Simulation summary

## Fe2VNb (space group P4/mmm)
SCAN+rVV10 results
remark: doubtful
DOS within ~0.4 eV of EF: 0.805 states/eV per atom
spin polarization around the Fermi energy: 16.03 %
highest spin magnetic moment among all atomic sites: 2.165 Bohr magnetons